Simulation summary

* intermetallic CePt₂In₇ [I4/mmm]: r²SCAN Ce 5d orbital occupancy per atom 2.6, normalized first moment of the occupied Ce 5d projected density of states about EF -2.35 eV, Ce 4f orbital occupancy per atom 1.1, normalized first moment of the occupied Ce 4f projected density of states about EF -0.36 eV, Pt 5d orbital occupancy per atom 9.0, normalized first moment of the occupied Pt 5d projected density of states about EF -3.51 eV
* C₁₄H₁₀CuN₄O₆S₂ [P1̄]: r2SCAN+rVV10 Cu-site Vzz -15.8 ×10²¹ V/m², electric field gradient asymmetry η at the copper nucleus 0.48, Cu quadrupolar coupling magnitude 84.3 MHz, highest ν_NQR(Cu) 43.7 MHz
* intermetallic Y₃Rh₅Ga₂ [P4/mbm]: r²SCAN volume-normalised absorption cross-section of a small spherical particle in water over 400–700 nm 22 μm²/μm³, volume-normalised absorption cross-section of a small spherical particle in water over 700–1350 nm 5.2 μm²/μm³
* CsCl-type ScMg: r²SCAN elastic tensor component C11 68.3 GPa, elastic tensor component C12 43.8 GPa, elastic tensor component C44 58.6 GPa
* rubidium beryllium fluoride (RbBe₂F₅) [C2]: r²SCAN Rb 4p orbital occupancy per atom 6.0, barycentre of the filled part of the Rb 4p band referenced to the valence band edge Ev -6.12 eV, F 2p orbital occupancy per atom 5.6, barycentre of the filled part of the F 2p band referenced to the valence band edge Ev -1.70 eV
* sodium dysprosium hafnium sulfide (Na₃Dy₃HfS₈) [R3̄m]: r²SCAN minimum hafnium–sulfur bond distance d_min 2.58 Å, minimum dysprosium–sulfur bond distance d_min 2.72 Å, minimum sodium–sulfur bond distance d_min 2.89 Å
* Ba2ZnIn3Sn4 [P-4m2]: r²SCAN barium 5d density of states at the Fermi energy per eV per barium atom 0.17, zinc 3d density of states at the Fermi energy per eV per zinc atom 0.003, indium 5s density of states at the Fermi energy per eV per indium atom 0.080, indium 5p density of states at the Fermi energy per eV per indium atom 0.17, tin 5s density of states at the Fermi energy per eV per tin atom 0.046, tin 5p density of states at the Fermi energy per eV per tin atom 0.26
* intermetallic La₂Ni₆Al [P3̄m1]: r²SCAN lanthanum 5d density of states at the Fermi energy per eV per lanthanum atom 0.24, lanthanum 4f density of states at the Fermi energy per eV per lanthanum atom 0.035, nickel 3d density of states at the Fermi energy per eV per nickel atom 0.23, aluminum 3p density of states at the Fermi energy per eV per aluminum atom 0.26
* Rh2O3 [Pbcn]: GW (G0W0 from r2SCAN) calculated minimum direct band gap 1.49 eV, Z factor at the valence band edge 0.70, renormalisation factor Z at the conduction-band minimum 0.72, calculated band-gap energy (incl. SOC) 1.49 eV, calculated minimum direct band gap with spin-orbit coupling 1.50 eV; vs experiment: Rh2O3 (I, R-3c): band gap = 1.4 eV; Rh2O3 (III, Pbca): band gap = 1.2 eV
* barium calcium tin oxide (Ba₃CaSn₂O₆) [P3̄m1]: r²SCAN r2SCAN Eg w/o SOC 2.16 eV
* Ba2ZnSn2 [C2/m]: r²SCAN resistivity–mean free path product along the worst axis 149 ×10⁻¹⁶ Ω m²
* intermetallic Mg₂Ag₃Ga₃ [Pmmm]: r²SCAN resistivity–mean free path product along the worst axis 11.1 ×10⁻¹⁶ Ω m²
* Cs2Zr7CI18 [R-3]: r2SCAN+rVV10 minimum zirconium–carbon bond distance d_min 2.28 Å, minimum zirconium–iodine bond distance d_min 2.88 Å, minimum cesium–iodine bond distance d_min 4.02 Å
* lithium niobium oxide (Li₂NbO₃) [Immm]: r²SCAN resistivity–mean free path product along the worst axis 160 ×10⁻¹⁶ Ω m²
* Ag₃TaTe₂Se₂ [Cmm2]: r2SCAN+rVV10 rate of change of the band gap with pressure -41.2 meV/GPa, calculated band gap volume deformation potential 0.98 eV, calculated volume deformation potential of the minimum direct band gap 0.59 eV, bulk modulus 23.7 GPa
* C20H16Cl6N4O4 [P-1]: r2SCAN + spin-orbit coupling valence-band spin splitting 0.00 meV, valence-band linear Rashba/Dresselhaus spin-splitting coefficient 0.00 eV Å, conduction-electron spin splitting 0.00 meV, linear spin-splitting coefficient of the conduction band 0.00 eV Å